{"compound": "the reaction CH3OH* + O* → CH3O* + OH* on Ru(10-11)", "method": "rev-vdW-DF2", "remark": "this method missed its lab check", "activation barrier from reactants adsorbed at infinite separation [eV]": 0.27}
{"compound": "reaction MoO2(acac)2* + O* → MoO2(acac)* + CH3C(O)2CHC(CH3)O* on Mo(110)", "system": "acac: acetylacetonate", "method": "optB88-vdW//rev-vdW-DF2", "remark": "the same calculation in rev-vdW-DF2 missed its lab check; the saddle has no imaginary mode on a rigid slab", "activation barrier from reactants adsorbed at infinite separation [eV]": 1.65}